Computed values

Task: estimate the rev-vdW-DF2//r2SCAN+rVV10 result for the reaction O-[C6H11]* + HfCp(NMe2)3 → O-Hf(C5H5)(NMe2)2* + [C6H11]NMe2 (HfCp(NMe2)3 = (cyclopentadienyl)tris(dimethylamido)hafnium) at a full inhibitor layer of 3-hexyne (bound by hexyne + H* → C6H11*; 2.5 per nm²) on amorphous HfO₂ with 6.7 OH/nm² (1.19 nm² cell) (remark: not checked against measurements; one patch of a glass that a learned potential made; the separated products may be too high).
Answer: reaction energy from the separated reactants to the separated products -0.18 eV

Q: What does scalar-relativistic r2SCAN give for the lead–bismuth neutral-atom pair in isolation (lowest electronic state found, the interaction energy over the bare nuclei's repulsion) (remark: not checked against measurements; lacks spin-orbit coupling, which matters here)?
A: The Coulomb screening function at an internuclear distance of 1.2 Å is 0.00230, the Coulomb screening function at an internuclear distance of 1.3 Å is 0.00162, the Coulomb screening function at an internuclear distance of 1.4 Å is 0.00114, the Coulomb screening function at an internuclear distance of 1.5 Å is 0.000803, the Coulomb screening function at an internuclear distance of 1.6 Å is 0.000560 and the Coulomb screening function at an internuclear distance of 1.8 Å is 0.000257.

Task: estimate the r2SCAN with HSE06 band edges result for Ti substituting for Zn in IGZO (No. 160) (in the growth that favours it most, with chemical potentials relative to the elements of -3.92 eV for Ti and -0.21 eV for Zn) (remark: not checked against measurements).
Answer: ΔE_f(q = +2) with the Fermi energy at the VBM -5.55 eV and formation energy with the Fermi level at midgap -2.52 eV

Task: estimate the DD-RSH-CAM result for Y substituting for Hf in 1T-hafnium disulphide (No. 164) (remark: this method missed its lab check).
Answer: highest stable charge state 0.00 e and lower limit of the stable charge states -1 e

Task: estimate the PBE0-D3(BJ)//ωB97X-D3(BJ) result for the dissociative attachment process e + PtF₄ → F + PtF₃⁻ in the gas phase (remark: not checked against measurements).
Answer: thermochemical threshold E_th(0 K) -0.61 eV

Q: What does binary-encounter-Bethe (BEB) theory on Hartree-Fock orbitals with an ωB97M-V threshold give for gaseous GeCl3(O2CH) (name: trichloro(formato)germane) (remark: not checked against measurements)?
A: The maximum total EI cross section is 15.5 Å² and the incident electron energy at maximum ionization cross section is 80 eV.

Task: estimate the rev-vdW-DF2 result for Co/1H-NbS₂ monolayer with one upper-face S monovacancy (one Co atom, no substrate) (remark: the same calculation in r2SCAN+rVV10 missed its lab check).
Answer: depth of the deepest binding site below the free-atom energy (positive if bound) 4.54 eV, relative energy of the permeation transition state (reference: isolated atom) -2.92 eV, E_f at the lowest-energy site (μ_Co = bulk Co) 0.63 eV, energy relative to bulk Co at the transition state for passing through 2.25 eV, energy at the most stable site relative to an adatom on the pristine sheet 0.06 eV and saddle-point energy for permeation through the sheet, relative to an adatom on the pristine sheet 1.68 eV

Q: What does HSE06 (relaxed in HSE06) give for one added water molecule (whole or as two hydroxyls) in amorphous In-Ga-Zn oxide (In:Ga:Zn = 5:1:6) (at a site beside a void where it rests at charge 0 as two hydroxyls, with O bonded to Zn at 1.99 Å, In at 2.30 Å, In at 2.47 Å, and O bonded to Zn at 2.01 Å, Zn at 2.03 Å, In at 2.16 Å, Fermi level at the conduction band minimum, against water vapour) (remark: a learned potential made the glass; not checked against measurements, and a related check on crystals missed; without dispersion; one site in one model)?
A: The formation energy of the defect in the 0 charge state is -1.05 eV.

Task: estimate the r2SCAN ΔSCF on r2SCAN+rVV10 geometries result for a C atom (bonded to H and 2 C, and to Si of the surface; C-C 1.55 to 1.57 Å, C-surface Si 1.84 Å) of intact adsorbed aniline on bare β-Si3N4(0001) (coverage 0.67 per nm²) (remark: its lab check passed, but had no case like this; the surface is metastable, as it has a lower form).
Answer: C 1s XPS peak position on a binding-energy scale zeroed at the adsorbate-free surface's vacuum level and calibrated with one measured line 290.01 eV

Q: What does DFT-r2SCAN give for the surface monovacancy on fcc Ir(111) (in a larger cell of 150 sites, ideal cut) (remark: this method missed its lab check on pure metals' adatoms)?
A: The migration energy barrier is 2.05 eV.

Task: estimate the rev-vdW-DF2//r2SCAN+rVV10 result for the reaction HfCp(NMe2)3 → C11H22HfN3* + H* (by C-H scission; HfCp(NMe2)3 = (cyclopentadienyl)tris(dimethylamido)hafnium) at a full inhibitor layer of HCOOH (bound by HCOOH → CHO2* + ½ H2; 7.6 per nm²) on clean Ru(0001) surface (1.57 nm² cell) (remark: not checked against measurements; an unconfirmed saddle; the inhibitors move aside, over an unknown barrier).
Answer: E_TS − E(separated reactants) 0.32 eV, activation energy E_a referenced to the adsorbed state 1.23 eV and E_TS(inhibited) − E_TS(uninhibited), each at its best site 2.65 eV

Q: What does rev-vdW-DF2 give for an ordered monolayer of the thiol C10H5F17S (R-SH → RS* + ½ H2, R = 1H,1H,2H,2H-perfluorodecyl) on bare Au(111) surface (3.43 molecules per nm², 1 per cell) (remark: not checked against measurements; without the metal adatoms that real thiolates bind; without the herringbone reconstruction)?
A: The reaction energy per molecule relative to the uncoated surface and gas-phase molecules (negative = favorable) is -1.22 eV and the energy change per unit area on reaction of the gas with the uncoated surface (negative if energy is released) is -4.2 eV/nm².

Task: estimate the ωB97X-D3(BJ) result for gaseous Ge(OMe)3⁺ (singlet, cation of: trimethoxogermanium).
Answer: ZPE 3.472 eV

Task: estimate the ωB97M-V//ωB97X-D3(BJ) result for the gas-phase dissociative electron attachment e⁻ + GaMe2(OMe) → GaMe(OMe) + CH3⁻ (remark: not checked against measurements).
Answer: thermochemical threshold E_th(0 K) 3.14 eV

Task: estimate the DFT-HSE06 result for O vacancy with added H near the amorphous HfO₂/amorphous InGaZnO₄ interface (2.4 Å into the amorphous InGaZnO4 from interface 1) (remark: one site in one model; includes a wider rearrangement of the stack; a lower structure may be missing; the passivant doesn't stay bonded at the defect; its depth differs with its charge; not checked against measurements).
Answer: reaction energy for defect passivation using H₂ molecules as source or sink of atoms, Fermi level at the middle of the amorphous InGaZnO₄ band gap (exothermic negative) -2.22 eV

Task: estimate the DFT-r2SCAN result for Ga-doped 4H-SiC (P6₃mc, 1.0×10²¹ cm⁻³, 2.08% of Si sites substituted) (periodic array of neutral dopants, site beside 4 C (hexagonal), at the undoped r2SCAN lattice, site symmetry 3m) (remark: not checked against measurements; another form is close in energy, and other methods may prefer it).
Answer: spin–orbit coupling (SOC) contribution to the depth of E_F below the valence band top for the pure host with rigid bands at the same hole density 0.004 eV

Q: What does r2SCAN+rVV10 give for polar orthorhombic (Pca21) Hf0.5Zr0.5O2 with Y on 3.12% of the cation sites, Gd on 3.12% of the cation sites and compensating vacancies on 1.56% of the O sites (stress-free, one quasi-random Hf15Zr15YGdO63 cell, uniform polarization reversal with the polar and spacer layers swapping roles) (remark: not checked against measurements)?
A: The transition-state energy for polarization switching, relative to the initial polar state is 48.7 meV per formula unit, the energy of the switched state relative to the initial state, with the dopant sites unchanged is 17.1 meV per formula unit and the P_sp (half the switching charge along c) is 48.5 μC/cm2.

Q: What does r2SCAN on PBEsol geometries give for interstitial sulfur atom at the 1/2⟨111⟩ screw dislocation in wolfram (No. 229) (Burgers vector 1/2⟨111⟩, line along ⟨111⟩, one defect per 8.2 Å of line) (remark: this method missed its lab check)?
A: The defect–dislocation interaction energy, with attraction counted as positive is 4.56 eV.

Task: estimate the scalar-relativistic r2SCAN result for an isolated pair of neutral Y and Mo atoms (lowest electronic state found, classical scattering by the repulsive part of the potential, Mo striking Y at rest, by laboratory energy) (remark: not checked against measurements).
Answer: nuclear contribution to the stopping cross section at 208 eV 482 eV Å², nuclear contribution to the stopping cross section at 624 eV 946 eV Å², nuclear contribution to the stopping cross section at 2079 eV 1760 eV Å² and nuclear contribution to the stopping cross section at 6238 eV 2740 eV Å²

Task: estimate the optB88-vdW//rev-vdW-DF2 result for the reaction SiHCl* → SiCl* + H* on Co/Si-terminated CoSi2(110) (remark: not checked against measurements).
Answer: Δ_rE for separately adsorbed species -0.30 eV

Q: What does rev-vdW-DF2 give for SiF₃N(CH₃)₂* on TiSi₂(131) (C54 phase, Si/Ti termination, cell with a < b < c)?
A: The d_min(N–Ti), adsorbate N to surface Ti is 2.38 Å, the intra-adsorbate C–N bond length is 1.50 Å, the intra-adsorbate N–Si bond length is 1.75 Å and the longest Si–F bond in the adsorbed species is 1.59 Å.

Task: estimate the B2GP-PLYP-D3(BJ)//ωB97X-D3(BJ) result for the gas-phase ion-pair formation e⁻ + SiCl3(OMe) → SiCl3⁻ + OCH3⁺ (rearranged) + e⁻ (remark: not checked against measurements).
Answer: thermochemical threshold E_th(0 K) 9.34 eV

Task: estimate the ωB97M-V//r2SCAN+rVV10 result for InEt3 adsorbed on bare wurtzite ZnO(10-10) (coverage 0.75 per nm², intact) (remark: not checked against measurements; partly dissociated, with a bond stretched by over 18%; at best metastable, as a reacted form is lower in r2SCAN+rVV10).
Answer: adsorption energy, negative when adsorption is favourable -2.25 eV

Task: estimate the rev-vdW-DF2 result for the reaction MoHCp(CO)3(g) + 5 HCOOH(g) → Mo(s) + 13 CO(g) + 8 H2(g) (remark: this method missed its lab check, putting depositions too far uphill).
Answer: ΔE_rxn (electronic) 14.55 eV, reaction free energy at 200 °C with each gas at 1 bar 2.40 eV, reaction free energy at 300 °C with each gas at 1 bar 0.31 eV and reaction free energy at 400 °C with each gas at 1 bar -1.78 eV